Relaxed structures from a DFT study of these cases:
- Si2Cl6 adsorbed on a full inhibitor layer of aniline (bound by aniline → C6H6N* + ½ H2; 2.7 per nm²) on bare W(110)
- the reaction Si2Cl6 → Si(SiCl3)Cl2* + Cl* at a full inhibitor layer of aniline (bound by aniline → C6H6N* + ½ H2; 2.7 per nm²) on bare W(110)
- the reaction [C6H6N]* + Si2Cl6 → Cl* + [C6H6N]Si(SiCl3)Cl2* at a full inhibitor layer of aniline (bound by aniline → C6H6N* + ½ H2; 2.7 per nm²) on bare W(110)
- the reaction Si2Cl6 → Si2Cl5* + Cl* at a full inhibitor layer of aniline (bound by aniline → C6H6N* + ½ H2; 2.7 per nm²) on bare W(110)
- Si2Cl6 adsorbed on a full inhibitor layer of aniline (bound by aniline → C6H6N* + ½ H2; 2.7 per nm²), less one molecule per cell, on bare W(110)
- the reaction Si2Cl6 → Si(SiCl3)Cl2* + Cl* at a full inhibitor layer of aniline (bound by aniline → C6H6N* + ½ H2; 2.7 per nm²), less one molecule per cell, on bare W(110)

They can include metastable forms and reference structures, such as a clean host or a free molecule. Learned potentials proposed many of the starting structures, and made any amorphous part.

A slab (C18Cl6H18N3Si2W84), relaxed in r2SCAN+rVV10 with the first 42 atoms held:
131
Lattice="12.9382 0 0 -5.9863 11.47 0 0 0 27.5" pbc="T T F"
W 3.862 0.273 6
W 11.586 0.819 6
W 6.373 1.365 6
W 1.159 1.912 6
W 8.883 2.458 6
W 3.669 3.004 6
W -1.545 3.55 6
W 6.179 4.096 6
W 0.965 4.643 6
W 8.69 5.189 6
W 3.476 5.735 6
W -1.738 6.281 6
W 5.986 6.827 6
W 0.772 7.374 6
W 8.497 7.92 6
W 3.283 8.466 6
W -1.931 9.012 6
W 5.793 9.558 6
W 0.579 10.104 6
W -4.635 10.651 6
W 3.09 11.197 6
W 0 0 8.235
W 7.724 0.546 8.235
W 2.51 1.092 8.235
W 10.235 1.639 8.235
W 5.021 2.185 8.235
W -0.193 2.731 8.235
W 7.531 3.277 8.235
W 2.317 3.823 8.235
W 10.042 4.37 8.235
W 4.828 4.916 8.235
W -0.386 5.462 8.235
W 7.338 6.008 8.235
W 2.124 6.554 8.235
W -3.09 7.101 8.235
W 4.635 7.647 8.235
W -0.579 8.193 8.235
W 7.145 8.739 8.235
W 1.931 9.285 8.235
W -3.283 9.832 8.235
W 4.441 10.378 8.235
W -0.772 10.924 8.235
W 3.871 0.277 10.443
W 0.758 7.402 10.44
W 3.289 8.445 10.45
W 0.59 10.104 10.432
W 3.115 11.164 10.42
W 11.591 0.839 10.464
W 6.354 1.363 10.463
W 1.15 1.922 10.533
W 8.883 2.455 10.478
W 3.638 3.013 10.485
W -1.556 3.556 10.454
W 6.206 4.081 10.472
W 0.961 4.647 10.496
W 8.69 5.174 10.47
W 3.461 5.742 10.489
W -1.749 6.295 10.466
W 6 6.813 10.469
W 8.494 7.913 10.488
W -1.924 9.033 10.476
W 5.811 9.549 10.517
W -4.629 10.662 10.502
W 7.846 0.522 12.587
W 10.254 1.686 12.596
W 10.017 4.363 12.638
W 4.852 4.857 12.634
W -0.433 5.528 12.569
W -3.093 7.138 12.624
W -0.609 8.236 12.642
W -3.278 9.832 12.63
W 4.414 10.406 12.584
W 2.634 1.067 12.712
W 5.032 2.151 12.657
W -0.194 2.788 12.696
W 7.513 3.262 12.713
W 7.359 5.994 12.719
W 2.059 6.559 12.668
W 4.637 7.612 12.726
W 7.104 8.734 12.698
W 1.934 9.237 12.675
W -0.683 10.93 12.705
W 12.799 0.025 12.831
W 2.266 3.912 12.87
N 6.28 2.115 14.371
N 2.656 5.57 14.431
C 6.627 0.714 14.549
N 0.995 3.098 14.468
C 4.039 5.965 14.592
C -5.081 10.362 14.616
C -3.73 11.03 14.592
C 8.048 0.457 14.75
C 1.012 1.691 14.684
C 0.122 9.764 14.72
C 2.489 10.525 14.683
C 2.298 1.023 14.827
C 4.962 4.867 14.818
C 5.848 7.622 14.845
C 1.552 9.438 14.847
C -0.364 11.147 14.837
C 6.382 5.19 14.863
C 6.844 6.541 14.916
C 4.428 7.334 14.892
C -0.22 1.037 15.025
H 7.896 9.324 14.957
H 3.515 10.344 15.029
H -0.546 9 15.131
H -2.948 10.488 15.133
C 6.688 11.1 15.075
H 6.054 2.599 15.241
H 0.613 3.643 15.237
H 8.643 1.178 15.303
H 11.869 1.634 15.339
H 7.049 4.444 15.284
H 2.113 5.571 15.293
H 6.122 8.544 15.345
H 4.58 4.006 15.36
H 3.746 7.997 15.41
H 7.755 6.735 15.468
H 1.821 8.588 15.465
H 5.85 10.586 15.525
H -1.206 11.383 15.482
H 2.996 1.433 15.552
Cl 9.991 4.2 15.7
Cl -2.717 7.525 16.157
Si -2.201 5.695 16.885
Cl -0.158 5.565 16.977
Cl 7.765 5.512 18.721
Si 9.784 5.438 18.987
Cl 10.307 3.634 19.772
Cl -2.572 6.929 20.244

A slab (C18Cl6H18N3Si2W84), relaxed in r2SCAN+rVV10 with the first 42 atoms held:
131
Lattice="12.9382 0 0 -5.9863 11.47 0 0 0 27.5" pbc="T T F"
W 3.862 0.273 6
W 11.586 0.819 6
W 6.373 1.365 6
W 1.159 1.912 6
W 8.883 2.458 6
W 3.669 3.004 6
W -1.545 3.55 6
W 6.179 4.096 6
W 0.965 4.643 6
W 8.69 5.189 6
W 3.476 5.735 6
W -1.738 6.281 6
W 5.986 6.827 6
W 0.772 7.374 6
W 8.497 7.92 6
W 3.283 8.466 6
W -1.931 9.012 6
W 5.793 9.558 6
W 0.579 10.104 6
W -4.635 10.651 6
W 3.09 11.197 6
W 0 0 8.235
W 7.724 0.546 8.235
W 2.51 1.092 8.235
W 10.235 1.639 8.235
W 5.021 2.185 8.235
W -0.193 2.731 8.235
W 7.531 3.277 8.235
W 2.317 3.823 8.235
W 10.042 4.37 8.235
W 4.828 4.916 8.235
W -0.386 5.462 8.235
W 7.338 6.008 8.235
W 2.124 6.554 8.235
W -3.09 7.101 8.235
W 4.635 7.647 8.235
W -0.579 8.193 8.235
W 7.145 8.739 8.235
W 1.931 9.285 8.235
W -3.283 9.832 8.235
W 4.441 10.378 8.235
W -0.772 10.924 8.235
W 3.871 0.277 10.443
W 0.758 7.4 10.443
W 3.29 8.445 10.449
W 0.591 10.104 10.432
W 3.115 11.164 10.421
W 11.591 0.839 10.462
W 6.355 1.362 10.463
W 1.15 1.923 10.532
W 8.882 2.453 10.477
W 3.638 3.013 10.482
W -1.555 3.559 10.455
W 6.205 4.08 10.472
W 0.96 4.649 10.5
W 8.69 5.173 10.468
W 3.462 5.743 10.488
W -1.749 6.294 10.467
W 6.001 6.813 10.468
W 8.494 7.914 10.485
W -1.924 9.033 10.477
W 5.81 9.55 10.516
W -4.629 10.662 10.501
W 7.848 0.519 12.595
W 10.255 1.685 12.594
W 10.012 4.36 12.629
W 4.853 4.858 12.631
W -0.438 5.531 12.584
W -3.099 7.14 12.615
W -0.618 8.245 12.644
W -3.28 9.829 12.631
W 4.415 10.405 12.583
W 2.632 1.068 12.707
W 5.031 2.154 12.656
W -0.194 2.787 12.697
W 7.513 3.259 12.712
W 7.365 5.993 12.719
W 2.064 6.558 12.665
W 4.64 7.615 12.727
W 7.105 8.733 12.7
W 1.933 9.235 12.67
W -0.686 10.932 12.705
W 12.797 0.026 12.828
W 2.271 3.91 12.865
N 6.276 2.116 14.372
N 2.676 5.568 14.428
N 1.001 3.1 14.465
C 6.613 0.713 14.551
C 4.058 5.969 14.586
C -5.085 10.366 14.613
C -3.733 11.031 14.589
C 1.014 1.695 14.684
C 0.083 9.768 14.725
C 2.458 10.509 14.699
C 8.029 0.444 14.76
C 2.296 1.023 14.823
C 4.986 4.877 14.819
C 5.858 7.637 14.845
C 1.513 9.43 14.846
C -0.387 11.155 14.84
C 6.404 5.205 14.877
C 6.855 6.558 14.922
C 4.439 7.34 14.891
C -0.22 1.044 15.023
H 7.893 9.328 14.955
H 3.48 10.32 15.049
H -0.598 9.015 15.139
H -2.95 10.487 15.123
C 6.686 11.106 15.072
H 6.051 2.603 15.24
H 0.638 3.649 15.24
H 8.629 1.162 15.312
H 11.868 1.641 15.337
H 7.07 4.461 15.301
H 2.155 5.529 15.302
H 6.125 8.559 15.347
H 4.605 4.013 15.357
H 3.753 7.998 15.411
H 2.999 1.434 15.544
H 7.778 6.762 15.452
H 1.775 8.573 15.458
H 5.845 10.594 15.521
H -1.232 11.402 15.476
Cl 9.855 4.098 15.776
Cl -0.366 6.002 15.936
Cl -3.217 8.328 16.944
Si -1.82 5.083 17.049
Si -2.994 6.737 18.199
Cl -0.953 3.736 18.312
Cl 8.112 6.031 18.728
Cl -1.968 7.319 19.855

A slab (C18Cl6H18N3Si2W84), relaxed in r2SCAN+rVV10 with the first 42 atoms held:
131
Lattice="12.9382 0 0 -5.9863 11.47 0 0 0 27.5" pbc="T T F"
W 3.862 0.273 6
W 11.586 0.819 6
W 6.373 1.365 6
W 1.159 1.912 6
W 8.883 2.458 6
W 3.669 3.004 6
W -1.545 3.55 6
W 6.179 4.096 6
W 0.965 4.643 6
W 8.69 5.189 6
W 3.476 5.735 6
W -1.738 6.281 6
W 5.986 6.827 6
W 0.772 7.374 6
W 8.497 7.92 6
W 3.283 8.466 6
W -1.931 9.012 6
W 5.793 9.558 6
W 0.579 10.104 6
W -4.635 10.651 6
W 3.09 11.197 6
W 0 0 8.235
W 7.724 0.546 8.235
W 2.51 1.092 8.235
W 10.235 1.639 8.235
W 5.021 2.185 8.235
W -0.193 2.731 8.235
W 7.531 3.277 8.235
W 2.317 3.823 8.235
W 10.042 4.37 8.235
W 4.828 4.916 8.235
W -0.386 5.462 8.235
W 7.338 6.008 8.235
W 2.124 6.554 8.235
W -3.09 7.101 8.235
W 4.635 7.647 8.235
W -0.579 8.193 8.235
W 7.145 8.739 8.235
W 1.931 9.285 8.235
W -3.283 9.832 8.235
W 4.441 10.378 8.235
W -0.772 10.924 8.235
W 3.871 0.277 10.444
W 0.758 7.402 10.441
W 0.591 10.104 10.432
W 3.115 11.164 10.421
W 11.591 0.839 10.464
W 6.354 1.362 10.464
W 1.151 1.922 10.533
W 8.882 2.452 10.476
W 3.638 3.013 10.483
W -1.555 3.558 10.452
W 6.206 4.081 10.473
W 0.961 4.648 10.499
W 8.69 5.174 10.466
W 3.462 5.742 10.489
W -1.748 6.295 10.465
W 6 6.813 10.469
W 8.494 7.914 10.487
W 3.29 8.445 10.45
W -1.925 9.033 10.478
W 5.81 9.551 10.516
W -4.629 10.662 10.502
W 7.849 0.52 12.593
W 10.254 1.691 12.597
W 10.014 4.364 12.615
W 4.854 4.857 12.631
W -0.44 5.529 12.578
W -3.095 7.135 12.622
W -0.616 8.241 12.645
W -3.28 9.828 12.633
W 4.414 10.407 12.584
W 2.633 1.068 12.709
W 5.032 2.153 12.657
W -0.197 2.791 12.701
W 7.517 3.261 12.714
W 7.369 5.995 12.726
W 2.058 6.558 12.666
W 4.64 7.612 12.726
W 7.105 8.736 12.697
W 1.932 9.235 12.671
W -0.684 10.932 12.705
W 12.797 0.028 12.83
W 2.271 3.911 12.866
N 6.278 2.117 14.372
N 2.673 5.565 14.425
N 0.995 3.104 14.471
C 6.617 0.715 14.551
C 4.054 5.966 14.583
C -5.084 10.367 14.617
C -3.733 11.034 14.593
C 1.009 1.697 14.688
C 0.095 9.77 14.722
C 2.468 10.515 14.689
C 8.035 0.448 14.756
C 2.294 1.026 14.825
C 4.977 4.87 14.819
C 5.858 7.626 14.845
C 1.525 9.434 14.844
C -0.38 11.155 14.839
C 6.395 5.192 14.875
C 6.852 6.543 14.922
C 4.438 7.336 14.89
C -0.223 1.043 15.027
H 7.896 9.329 14.96
H 3.491 10.329 15.037
H -0.585 9.016 15.132
H -2.952 10.49 15.132
C 6.686 11.105 15.075
H 6.056 2.604 15.241
H 0.605 3.647 15.238
H 8.634 1.165 15.309
H 11.865 1.639 15.341
H 7.06 4.446 15.294
H 2.159 5.516 15.302
H 6.13 8.549 15.343
H 4.592 4.007 15.355
H 3.756 7.995 15.412
H 2.995 1.439 15.546
H 7.774 6.739 15.457
H 1.789 8.581 15.461
H 5.846 10.593 15.525
H -1.225 11.398 15.476
Cl 9.667 3.805 16.021
Cl -0.099 6.328 16.203
Cl -2.959 7.897 16.78
Si -1.625 6.558 17.541
Si 10.342 4.464 17.831
Cl -1.144 3.196 18.502
Cl 8.818 4.556 19.174
Cl -0.894 7.261 19.304

A slab (C18Cl6H18N3Si2W84), relaxed in r2SCAN+rVV10 with the first 42 atoms held:
131
Lattice="12.9382 0 0 -5.9863 11.47 0 0 0 27.5" pbc="T T F"
W 3.862 0.273 6
W 11.586 0.819 6
W 6.373 1.365 6
W 1.159 1.912 6
W 8.883 2.458 6
W 3.669 3.004 6
W -1.545 3.55 6
W 6.179 4.096 6
W 0.965 4.643 6
W 8.69 5.189 6
W 3.476 5.735 6
W -1.738 6.281 6
W 5.986 6.827 6
W 0.772 7.374 6
W 8.497 7.92 6
W 3.283 8.466 6
W -1.931 9.012 6
W 5.793 9.558 6
W 0.579 10.104 6
W -4.635 10.651 6
W 3.09 11.197 6
W 0 0 8.235
W 7.724 0.546 8.235
W 2.51 1.092 8.235
W 10.235 1.639 8.235
W 5.021 2.185 8.235
W -0.193 2.731 8.235
W 7.531 3.277 8.235
W 2.317 3.823 8.235
W 10.042 4.37 8.235
W 4.828 4.916 8.235
W -0.386 5.462 8.235
W 7.338 6.008 8.235
W 2.124 6.554 8.235
W -3.09 7.101 8.235
W 4.635 7.647 8.235
W -0.579 8.193 8.235
W 7.145 8.739 8.235
W 1.931 9.285 8.235
W -3.283 9.832 8.235
W 4.441 10.378 8.235
W -0.772 10.924 8.235
W 11.588 0.833 10.44
W 0.751 7.393 10.431
W 3.289 8.449 10.432
W 0.581 10.102 10.431
W 3.112 11.172 10.421
W 3.86 0.269 10.456
W 6.359 1.364 10.478
W 1.155 1.922 10.528
W 8.881 2.454 10.496
W 3.647 3.011 10.467
W -1.541 3.556 10.465
W 6.204 4.076 10.457
W 0.969 4.647 10.494
W 8.693 5.181 10.487
W 3.468 5.745 10.473
W -1.751 6.278 10.475
W 6.006 6.809 10.456
W 8.491 7.931 10.485
W -1.943 9.027 10.501
W 5.804 9.553 10.505
W -4.627 10.664 10.51
W 7.82 0.463 12.627
W 10.234 1.64 12.607
W 4.878 4.854 12.621
W -0.398 5.514 12.632
W 2.107 6.568 12.611
W -0.569 8.231 12.598
W 1.932 9.228 12.648
W 4.398 10.406 12.579
W 2.601 1.096 12.716
W 5.014 2.15 12.655
W -0.14 2.728 12.68
W 10.071 4.345 12.669
W 7.351 5.99 12.701
W -3.137 7.137 12.718
W 4.654 7.619 12.707
W 7.069 8.735 12.651
W -3.293 9.868 12.728
W -0.714 10.903 12.715
W 7.515 3.206 12.775
W 2.316 3.932 12.832
W 6.786 11.46 12.788
N 6.185 2.046 14.389
N 0.986 3.361 14.444
N 2.74 5.577 14.36
C 4.107 5.986 14.545
C 6.502 0.633 14.553
Cl 9.362 3.028 14.636
Si -2.195 5.763 14.561
C 0.941 1.992 14.712
C 2.353 10.428 14.741
C -3.871 11.305 14.717
C 7.915 0.353 14.778
C 2.184 1.284 14.842
C 5.029 4.892 14.8
C 5.883 7.663 14.8
C 1.412 9.356 14.847
C -0.013 9.703 14.754
C -5.208 10.655 14.787
C -0.342 1.368 14.874
C 6.442 5.229 14.87
C 6.879 6.586 14.901
C 4.465 7.36 14.862
Cl -3.153 8.461 14.871
C -0.483 11.082 14.861
C 6.546 11.417 15.034
H 0.519 3.962 15.117
H 3.367 10.246 15.106
H 11.759 1.974 15.197
H 2.205 5.506 15.223
H -0.689 8.965 15.178
H 7.739 9.647 15.177
H 6.035 2.549 15.263
H 7.105 4.504 15.325
Cl -0.067 6.281 15.262
H 6.152 8.6 15.277
H -3.106 10.812 15.301
H 8.477 1.035 15.397
H 4.641 4.046 15.36
H 7.787 6.811 15.441
H 3.775 7.999 15.399
H 1.672 8.467 15.41
H 2.936 1.731 15.485
H 5.68 10.962 15.496
H -1.348 11.326 15.465
Si -2.539 5.407 16.886
Cl -1.313 3.83 17.444
Cl 8.525 4.903 17.57
Cl -1.984 7.027 18.023
